With DFT (PBEsol), we obtain for LiZrRhPb [F-43m] a V/N of 17.0 Å³ per atom.
Calculations on a substitutional S impurity at the O site (S_{O}) in monoclinic potassium barium bismuth oxide KBa2BiO [P2/m] (1/6 substitution) with SevenNet-l3i5 (machine-learned potential) yield a substitution energy of 1.57 eV.
With DFT (PBEsol), we obtain for neutral Al on the Ni site (Al_{Ni}) in monoclinic intermetallic NiGa2Al [P2_1/m] (24-atom supercell, elemental reference states) a defect formation enthalpy ΔHf of 2.35 eV.
With HSE06 hybrid DFT, we obtain for orthorhombic scandium aluminum gallium oxide Sc6AlGaO2 [Fmmm] a computed electronic band gap of 0.00 eV.